First-principles data

Q: What does harmonic transition-state theory on RPBE//rev-vdW-DF2 give for the formation of 2 OH* from H2O* and O* on the Ru(10-11) facet?
A: The log10 of the forward rate constant in site⁻¹ s⁻¹ at 200 °C and unit coverages is 6.4, the log10 of the forward rate constant in site⁻¹ s⁻¹ at 300 °C and unit coverages is 7.3, the log10 of the forward rate constant in site⁻¹ s⁻¹ at 400 °C and unit coverages is 7.9 and the 300 °C reverse rate constant per site at unit coverages, log10(k/s⁻¹) is 8.8.

Task: estimate the r2SCAN-D4//PBE0-D3(BJ) result for the gas-phase reaction SnEt4 → SnEt3 + Et.
Answer: bond dissociation enthalpy at 298 K 238.4 kJ mol⁻¹

Task: estimate the LAK ΔSCF on r2SCAN geometries result for a Ga atom (with a share of the trapped electrons; neighbours O at 1.88, 1.90 and 1.94 Å; nearest metal Ga at 2.52 Å; 1.66 Å from the defect) at an O vacancy (charge 0; the missing O was bonded to 3 Ga; nearest metals Ga at 1.5 Å, Ga at 1.7 Å, Ga at 2.6 Å, Ga at 3.4 Å and Zn at 3.4 Å) in amorphous indium gallium zinc oxide with an atomic ratio of In:Ga:Zn = 1:2:1 (remark: not checked against measurements; a learned potential made the glass).
Answer: Ga 2p core-level shift (CLS) from the mean Ga binding energy in the pristine film -0.23 eV

Q: What does HSE06-D3(BJ)//r2SCAN+rVV10 give for the reaction O-H* + Ti(NMe2)4 → O-Ti(NMe2)3* + HNMe2 (Ti(NMe2)4 = tetrakis(dimethylamido)titanium) at a full inhibitor layer of acetic acid (bound by AcOH + OH* → C2H3O2* + H2O; 3.4 per nm²) on amorphous SiO2 surface bearing 4.1 OH groups per nm² (1.45 nm² cell) (remark: not checked against measurements; one patch of a glass that a learned potential made; the slab has a lower form)?
A: The reaction energy from the separated reactants to the adsorbed products is -0.27 eV and the reaction energy from the separated reactants to the separated products is -0.37 eV.

Task: estimate the PBE0-D3(BJ)/SMD//B3LYP-D4 result for the splitting of the Ge–N bond of Ge(OH)3-NH2 (a molecular model of the oxidised surface of germanium nitride) on reaction with HF in water (3 further explicit waters, etchant at 1 mol/L, associative path) (remark: this method missed its lab check; the change with temperature is unreliable; a structure keeps a stray imaginary mode).
Answer: log10 of the reaction rate per bond in 1/s from the Eyring equation at 80 °C with 1 M etchant 7.7

Q: What does rev-vdW-DF2 on r2SCAN+rVV10 geometries give for one N2 molecule in amorphous Al2SiO5 (at one cell's lowest site, centred 2.48 Å from the nearest atom of the undisturbed glass, closest contact N to O 2.48 Å) (remark: not checked against measurements; a learned potential made the glass)?
A: The solution energy E_sol (gas-phase reference, negative = bound) is 0.81 eV.

Task: estimate the PBEsol on HSE06 geometries result for a lanthanum-on-hafnium substitution adjacent to an oxygen monovacancy (La_Hf–V_O) in monoclinic HfO2 (charge -2, spin 1/2, on the O site with 3 Hf at a mean 2.08 Å, about C1 symmetry, nucleus: Hf with 6 O at 2.13 to 2.44 Å, with the most spin).
Answer: atomic spin population (Voronoi partitioning) 0.303 electrons

Q: What does r2SCAN+rVV10 give for Sn_2 cluster on the clean GaN(10-10) surface (lowest flat-lying form)?
A: The shortest intracluster Sn–Sn distance is 2.87 Å, the d_min to surface N is 2.27 Å, the Bader charge transfer from the cluster to the support (positive when the cluster loses electrons) is 0.72 e, the sum of the Hirshfeld spin moments of the cluster atoms is 0.0 Bohr magnetons and the adhesion energy of the cluster to the support, without cluster relaxation energy (positive = attractive) is 3.85 eV.

Q: What does HSE06-D3(BJ) on r2SCAN+rVV10 geometries give for a 5-layer stack of BN in Ab Bc Ab Bc Ab stacking (sites lettered from the bottom, anions in capitals) (remark: not checked against measurements)?
A: The electrostatic potential jump from the vacuum below to the vacuum above is 0.0 mV and the 2D polarization P_z (+z upward, normal to the layers) is 0.000 pC/m.

Q: What does RPBE give for In at the Cu(111)/TiN(111) coincidence interface with Ti-terminated TiN (one solute atom per 0.66 nm², matched at 4:3 surface cells, rotated by 30°, TiN strained by -2.4% and -2.4%) (remark: not checked against measurements; an idealized interface, with no sites tried inside the TiN)?
A: The energy change on moving the solute from a substitutional site in bulk Cu to the most stable segregation site is -0.23 eV.

Task: estimate the GGA-PBEsol result for tetragonal (P42/nmc) HfO2 with Si on 6.25% of the cation sites (clamped to the polar phase's (001) plane at 0% biaxial strain, in its own lowest orientation, one quasi-random Hf30Si2O64 cell) (remark: not checked against measurements; the tetragonal cell is distorted, and is tetragonal only on average).
Answer: calculated band gap (counting any defect levels) 4.50 eV

Task: estimate the ωB97M-V//ωB97X-D3(BJ) result for the gas-phase ligand-exchange reaction BBr3 + SiH3N(CH3)2 → BBr2N(CH3)2 + SiH3Br.
Answer: ratio of the Eckart tunneling-corrected to the uncorrected rate constant for the highest TS at 100 °C 1, ratio of the Eckart tunneling-corrected to the uncorrected rate constant for the highest TS at 200 °C 1, ratio of the Eckart tunneling-corrected to the uncorrected rate constant for the highest TS at 300 °C 1 and ratio of the Eckart tunneling-corrected to the uncorrected rate constant for the highest TS at 400 °C 1